Calculated properties

formula; symmetry; case; functional; remark; result
Ni on Mo's site beside a vacancy of S in free-standing monolayer 2H-MoS2; -; -; DFT-HSE06; such values missed their lab check; "charge-state transition level (0/1+) referenced to the VBM 0.35 eV; charge-state transition level (0/1+) under the CBM 1.87 eV; CTL (+1/0) w.r.t. vacuum -6.02 eV; charge-state transition level (1-/0) referenced to the VBM 1.57 eV; charge-state transition level (1-/0) under the CBM 0.65 eV; CTL (0/-1) w.r.t. vacuum -4.80 eV"
4H-silicon carbide; P6_3mc, No. 186; As–B defect pair (As(Si)–B(C)), 4H polytype, charge +1, spin 1/2, on the quasi-cubic site of C and the quasi-cubic site of Si, about C1 symmetry, nucleus: Si with 3 C at 1.88 to 1.89 Å and 1 B at 1.93 Å, 1.93 Å from the atom with the most spin; PBEsol on HSE06 geometries; "probably depends on the cell's size; the isotropic part lacks core polarization"; "Si-29 contact hyperfine constant 10.7 MHz; anisotropic ²⁹Si hyperfine constant b (A∥ = a + 2b) 0.32 MHz"
SiO2 on Si(001) (model 3); -; Si dangling bond (backed by three Si, a model of the Pb1 centre) near the interface, 1.0 Å into the Si from interface 1, total charge 0, reaction: Si-H → H in one of that atom's back bonds; r2SCAN + transition-state theory with a kT/h prefactor; "one path at one site in one model; the same calculation in HSE06 missed its lab check"; "base-10 logarithm of the zero-point-corrected forward rate in s⁻¹ at 125 °C -11.0; base-10 logarithm of the zero-point-corrected forward rate in s⁻¹ at 400 °C -1.0"
the reaction TiI4* → TiI3* + I* on Al-terminated γ-TiAl(110) precovered with 17.5 Al per nm²; -; 1.37 nm² cell; rev-vdW-DF2; "this method missed its lab check on clean surfaces' barriers; DFT didn't follow the whole path"; transition-state energy referenced to the vapour-phase reactant -2.04 eV
MgO (magnesium oxide); -; Tc-for-Mg substitution (Tc(Mg)), net spin moment: 2 μB for charge +3, 3 μB for charge +2; DFT-HSE06; "the carrier changes its orbital on the way; such barriers missed their lab check, and real ones can be far lower"; "ΔE_b for hole capture, q = +2 (classical, from potential energy curves along the configuration coordinate) 0.20 eV; Marcus barrier for hole capture in charge state +2 0.20 eV"
OH-terminated α-cristobalite SiO2(101) with 4.9 single Si-OH groups per nm²; -; band of the antisymmetric deformation of CH3 bonded to N (4 modes per cell) at the reacting site before the step O-Hf(C5H5)(NMe2)(OH)* + H2O → O-Hf(C5H5)(OH)2* + HNMe2 (earlier: HfCp(NMe2)3 binds at O-H and loses NMe2 as HNMe2, then H2O replaces the grafted group's NMe2 with OH, releasing HNMe2), 1.6 nm² per periodic cell; r2SCAN+rVV10; not checked against measurements; infrared intensity per cell for polarization perpendicular to the surface 6.7 km/mol
added Li atom in a-Ir45Ta55; -; initial guess: largest voids, structure relaxed, mean across sites; RPBE on r2SCAN geometries; "not checked against measurements; a learned potential made the glass"; incorporation energy with respect to bulk Li 0.38 eV
added Ag atom in a-Pd80Si20; -; initial guess: largest voids, structure relaxed, mean across sites; DFT-r2SCAN; "this method missed its lab check; a learned potential made the glass; single hops understate the barrier to diffusion"; lowest single-hop migration barrier 0.90 eV
complex formation in water according to [Co(H2O)6]²⁺ + C6H6NO6³⁻ = [Co(C6H6NO6)(H2O)2]⁻ + 4 H2O; -; ligand, in any protonation state: nitrilotriacetate; PBE0-D3(BJ)/SMD//B3LYP-D4 with no outer waters; "the same calculation in ωB97M-V/SMD missed its lab check; the method's mean absolute error on like measurements is 10.0 log units"; common logarithm of the equilibrium binding constant at 25 °C 31.7
bare NiSi(010), in the setting Pnma, whose b is the shortest axis; -; "surface Ni atom (bonded to 4 Si, and to C of the adsorbate; 0.2 Å above the adsorbate-free surface's top heavy atom) beside intact adsorbed Cr(CO)6, coverage 0.89 per nm²"; PBEsol ΔSCF on r2SCAN+rVV10 geometries; "its lab check passed, but had no case like this; the thin slab distorts; the surface is metastable, as it has a lower form; at best metastable, as a reacted form is lower"; Ni 2p3/2 binding energy shift relative to the substrate peak -0.70 eV
amorphous indium zinc oxide (In:Zn = 1:2 in atomic ratio) with interstitial oxygen; -; at a site where it rests at charge 0 as a peroxide ion, with O bonded to Zn at 1.97 Å, Zn at 2.08 Å, and O bonded to In at 2.13 Å, In at 2.23 Å, Zn at 2.42 Å; DFT-HSE06; "a learned potential made the glass; not checked against measurements, and a related check on crystals missed; the RPA puts such levels lower in energy; one site in one model; includes a lasting rearrangement of the glass"; charge-state transition level (2-/0) under the CBM 0.56 eV
pristine Ir(111); -; "band of the symmetric C-H stretch of CH2 bonded to C and Ir (mixed with the antisymmetric C-H stretch of CH3 bonded to C; one mode per cell) at the reacting site after the step ZnEt2 → ZnEt* + Et*, 1.0 nm² per periodic cell"; DFT-PBEsol; the product may have lower forms; d_avg of the bonds involved in the stretching mode 1.105 Å
one Sr adatom on free-standing monolayer h-BN with a tetravacancy (one N and its three neighbours removed) whose 6 rim atoms each hold one H; -; where the adatom comes to rest; r2SCAN+rVV10; this method missed its lab check; atom-to-midplane distance of the sheet 3.07 Å
monoclinic zirconia; P2_1/c, No. 14; Co-for-Zr substitution (Co(Zr)), charge 0, spin 5/2, about C1 symmetry, nucleus: O with 1 Co at 2.07 Å and 3 Zr at 2.16 to 2.28 Å, 2.07 Å from the atom with the most spin; DFT-HSE06; -; "smallest-magnitude principal value of the ¹⁷O hyperfine tensor -5.49 MHz; ¹⁷O principal hyperfine coupling constant (middle by magnitude) -6.51 MHz; oxygen-17 hyperfine interaction tensor eigenvalue farthest from zero -15.6 MHz; core-polarization contribution to the ¹⁷O isotropic hyperfine coupling constant 3.25 MHz"
Si3N4(0001) (β phase, NH2: 6.0 nm⁻², NH: 6.0 nm⁻²); -; "C atom (in a molecule with no bond to the surface; bonded to 2 H, N and C; one of 4 alike) of intact adsorbed Zr(NEtMe)4, adsorbed at a surface density of 0.67 × 10¹⁴ per cm²"; r2SCAN on r2SCAN+rVV10 geometries; -; "ground-state Bader charge of C 0.38 e; atoms-in-molecules (AIM) charge on C with the core vacancy present and its charge counted -0.74 e; core-hole-induced increase in the adsorbate's Bader electron count (overestimates CT) 0.05; max–min spread in initial-state C 1s chemical shifts among like atoms 0.16 eV"
reaction Al(CH3CH(CH2)CH3)2(dmap)* → Al(CH3CH(CH2)CH3)(dmap)* + CH3CH(CH2)CH3* on Al-terminated NiAl(100); -; dmap: 1-dimethylamino-2-propoxide; r2SCAN+rVV10//rev-vdW-DF2; this method puts whole depositions too far uphill; reaction energy at infinite separation of the adsorbed species -0.66 eV
Pca2_1 Hf0.5Zr0.5O2 (111) slab in vacuum (5 cation layers); -; polar axis along c, alternating Hf and Zr planes, 2 OH⁻ adsorbed on the positive surface and 2 H⁺ on the negative surface per 45 Å² cell; PBEsol on r2SCAN+rVV10 geometries; "not checked against measurements; sensitive to the arrangement of H"; vacuum level step across the film (positive-polarization side minus negative-polarization side) 0.04 eV
amorphous indium gallium zinc oxide with an atomic ratio of In:Ga:Zn = 1:4:1; -; "Ga atom (neighbours O at 1.81, 1.82, 1.86 and 1.89 Å; nearest metal Zn at 2.92 Å; 2.44 Å from the defect) at interstitial H (charge +1; as a hydroxyl; nearest metals Ga at 2.4 Å, In at 2.7 Å, Ga at 3.0 Å, Zn at 3.1 Å and Ga at 3.4 Å)"; DFT-r2SCAN; "such values missed their lab check; a learned potential made the glass"; "C_Q (e²qQ/h) of ⁷¹Ga 14.9 MHz; electric field gradient asymmetry parameter 0.84"
Si(100)-(2×1), with one Cl on each dimer atom; -; "F atom (in F5Ta; bonded to Ta; F-Ta 1.83 Å) of reacted TaF5 (turned into ClF5Ta (with Cl from the slab, on Si)), coverage 0.85 per nm²"; r2SCAN ΔSCF on r2SCAN+rVV10 geometries; "not checked against measurements; other products may be lower"; "F 1s core-level shift vs. the mean of the 5 F atoms bonded to Ta in gas-phase TaF5 -1.21 eV; initial-state contribution to the F 1s XPS shift relative to F bonded to Ta in the isolated TaF5 molecule, averaged over 5 such atoms 0.22 eV; final-state part of the F 1s XPS binding-energy shift relative to F bonded to Ta in isolated TaF5, mean over 5 such atoms -1.43 eV"
initially bare Al(111), then modified (added O: 21.8 per nm²); -; recoil ejection of O from the surface, kick along the outward normal to the O atom, which has 3 O-Al bonds to the surface and is outermost, 0.83 nm² cell at 0 K; RPBE on r2SCAN geometries; the same calculation in r2SCAN missed its lab check on differences between elements' cohesive energies; energy to remove a neutral O atom to infinity without relaxation 8.75 eV
intermediate of the gas-phase ligand exchange Ti(CH3)2Cp2 + AlCl3 → Ti(CH3)2CpCl + AlCpCl2; -; 2S+1 = 1, both reactant-side and product-side bonds present; PBE0-D3(BJ)//ωB97X-D3(BJ); not checked against measurements; enthalpy change from the free reactants at 298 K -21.4 kJ mol⁻¹
surface reaction Ti(CH3)Cl3(ad) → Ti(CH2)Cl3(ad) + H(ad) on the Si termination of C54-TiSi2(111) in the presence of 10.3 preadsorbed Cl atoms per nm²; -; slab cell with a surface area of 1.36 nm²; rev-vdW-DF2; "this method missed its lab check on clean surfaces' barriers; the surface itself rearranges; the layer rearranges into a lower form than its reference; it may split as it lands; the layer has a lower arrangement that the search missed; counts from the reactant's rearranged layer; the top may be too high, as its layer is in a higher form than the reactant's; may include a further rebuilding of the surface"; E_a from the adsorbed reactant 1.86 eV
bare alpha-Al2O3(0001); -; reaction AlCl3(N2H4)* + 3 H* (on O) → Al vacancy holding 3 H + AlCl3(N2H4)(g) at a top Al atom (originally bonded to 3 O), 1.37 nm² slab cell; rev-vdW-DF2//r2SCAN+rVV10; "not checked against measurements; a state may be metastable"; desorption energy of the volatile etch product 2.67 eV
product complex of the gas-phase reaction Mo(N(CH3)2)4 + Si(OH)(NH2)3 → Mo(OSi(NH2)3)(N(CH3)2)3 + HN(CH3)2; -; "singlet; second reactant: a molecular model of a silanol on nitride; surface modeled: silicon nitride"; PW6B95-D3(BJ)//ωB97X-D3(BJ); "not checked against measurements; spin-contaminated"; enthalpy change from the free reactants at 298 K -80.3 kJ mol⁻¹
amorphous In-Zn oxide (In:Zn = 1:5); -; Zn atom (bonded to 4 O at 1.98 to 2.02 Å) (the lower in coupling of 2 such), defect-free, quenched sample 5; DFT-r2SCAN; "such values missed their lab check; a learned potential made the glass"; "C_Q(⁶⁷Zn) -13.3 MHz; electric field gradient asymmetry parameter 0.37"
CuAl2 (copper dialuminide); I4/mcm, No. 140; randomly distributed substitutional Rh on Cu sites, 11.9 defects per 100 lattice sites, i.e. 36% of the Cu sublattice, static lattice, directionally averaged; PBEsol + Kubo-Greenwood; -; "residual resistivity ρ_0 22.4 μΩ·cm; residual electrical resistivity normalized by defect concentration 1.9 μΩ cm per % of sites"
Al8SbAs7; F-43m; interstitial Cr, an ordered alloy, in the growth that favours it most, with chemical potentials relative to the elements of -0.11 eV for Cr; r2SCAN with HSE06 band edges; "a lower state may be missing; not checked against measurements"; "defect formation energy at the valence band maximum (q = +2) 0.72 eV; defect formation energy at the valence band maximum (q = +1) 0.79 eV; energy of defect formation with the Fermi level at the gap centre 1.62 eV"
bare W(110) surface; -; C atom (bonded to 3 H and C) of intact adsorbed Si(nPr)Cl3, adsorbed at a surface density of 0.88 × 10¹⁴ per cm²; PBEsol ΔSCF on r2SCAN+rVV10 geometries; "its lab check passed, but had no case like this; at best metastable, as a reacted form is lower"; C 1s core-level binding energy (CLBE, Fermi-level reference, aligned to one measured peak) 284.67 eV
amorphous In-Ga-O with In:Ga = 2:1; -; "O atom (bonded to 3 In and 1 Ga; 3.53 Å from the defect) at an O vacancy holding two H (charge +2; as one H on metal and a hydroxyl; the missing O was bonded to 1 In and 2 Ga; nearest metals Ga at 1.8 Å, Ga at 2.0 Å, In at 2.6 Å, In at 3.3 Å and In at 3.3 Å)"; LAK on r2SCAN geometries; "such values missed their lab check; a learned potential made the glass; includes a lasting rearrangement of the glass"; C_Q(¹⁷O) -3.52 MHz
amorphous indium gallium zinc oxide with an atomic ratio of In:Ga:Zn = 3:1:2; -; "O atom (of a hydroxyl; neighbours In at 2.21 Å (which has 5 O), In at 2.26 Å (6 O), In at 2.37 Å (6 O); H at 0.966 Å; 0.97 Å from the defect) at interstitial H (charge +1; as a hydroxyl; nearest metals Ga at 2.7 Å, In at 2.8 Å, In at 2.8 Å, In at 2.8 Å and Zn at 2.9 Å), broadening of 1 eV, energy axis shifted so the ZnO peak matches experiment"; r2SCAN with a full core hole; "such values missed their lab check; a learned potential made the glass; includes a lasting rearrangement of the glass"; "oxygen K-edge photoabsorption onset (defined by σ reaching 0.25 Mb) 533.15 eV; normalized first moment of the O K-edge XAS spectrum over 528–548 eV 539.20 eV; O K-edge NEXAFS peak position (1st of 4) 534.8 eV; photon energy of O K-edge absorption peak 2 of 4 540.9 eV; O K-edge photoabsorption peak location (no. 3 of 4) 543.9 eV; X-ray absorption peak energy E_p (O K edge, 4th of 4 peaks) 545.9 eV"
AlN(10-10) with one NH2 adsorbed at each top-layer Al site and one H at each top-layer N site; -; B atom (bonded to 3 Cl, and to N of the surface) of intact adsorbed BCl3, adsorbed at a surface density of 1.08 × 10¹⁴ per cm²; HSE06 ΔSCF on r2SCAN+rVV10 geometries; its lab check passed, but had no case like this; B 1s core-level binding energy (CLBE, from the surface's pre-adsorption vacuum level, aligned to one measured peak) 196.65 eV
the reaction Mo(C6H6)2* → Mo(C6H6)* + C6H6* on Mo(321) precovered with 10.8 NH per nm²; -; 1.67 nm² cell; harmonic transition-state theory on rev-vdW-DF2; "this method missed its lab check on clean surfaces' barriers; an adsorbed state may be short-lived; it may split as it lands; a lower path may have been missed; may be too fast, as any rise to the separated fragments isn't counted"; "log10 of the forward rate constant in s⁻¹ at 200 °C 0.7; log10 of the forward rate constant in s⁻¹ at 300 °C 2.7; log10 of the forward rate constant in s⁻¹ at 400 °C 4.1"